Computed values

When the reaction Ru(acac)2(CO)2* → Ru(acac)2(CO)* + CO* on Ru(0001) precovered with 3.8 NH per nm² (1.59 nm² cell, acac: acetylacetonate) is calculated with rev-vdW-DF2, the d_TS(Ru-C), breaking bond is 2.69 Å, the magnitude of the TS imaginary frequency with the slab atoms held fixed is 68 cm-1, the net charge on the adsorbate at the saddle point (Bader partitioning) is -1.22 e and the zero-point energy correction to the forward activation energy is 0.01 eV.
We ran rev-vdW-DF2 on the reaction Ru(dmbd)(CO)* → Ru(dmbd)* + CO* on Al/Ru-terminated RuAl(110) (dmbd: 2,3-dimethylbutadiene) and found that its d_TS(Ru-C), breaking bond is 2.94 Å, its magnitude of the TS imaginary frequency with the slab atoms held fixed is 27 cm-1, its net charge on the adsorbate at the saddle point (Bader partitioning) is -0.49 e and its zero-point energy correction to the forward activation energy is 0.00 eV.